Simulation summary

Formula, Case, Theory, Remark, net per-cycle Ru growth at 300 °C [atoms/nm²]
"two-step thermal ALD of Ru on Ru(10-15) with a Ru(ethylbenzene)(1,3-CHD) half-cycle followed by the N2H4 half-cycle", "doses: 10 Pa for 2 s then 100 Pa for 10 s, with 5 s purges, PhEt: ethylbenzene, chd: 1,3-cyclohexadiene", a mean-field microkinetic model on r2SCAN+rVV10//rev-vdW-DF2 (worse than guessing on published processes), "this model missed its lab check; every site acts as a step edge in the model; the precursor already loosens a ligand as it lands; the model has no sink for the precursor's carbon, so any that stays limits growth; self-limited growth, with solid C favoured; not yet steady; growth that counts as self-limited may still rise with the dose", 1.3